Simulation summary

Q: What does GGA-PBE give for D019 Ni3Zr?
A: The theoretical energy band gap is 0.00 eV.

Q: What does DD-RSH-CAM with spin-orbit coupling give for AgK3Cs2As2 (space group C2221)?
A: The theoretical energy band gap is 1.38 eV.